1. ordered AlSb0.5As0.5 (P-4m2, No. 115), palladium-for-aluminum substitution (PdAl), ordered alloy: DD-RSH-CAM nearest-neighbor Pd-As distance (charge state +1) 2.43 Å, palladium displacement from the lattice site in the +1 charge state 0.40 Å, nearest-neighbor Pd-As distance (charge state 0) 2.48 Å, palladium displacement from the lattice site in the 0 charge state 0.27 Å, nearest-neighbor Pd-As distance (charge state -1) 2.51 Å, palladium displacement from the lattice site in the -1 charge state 0.08 Å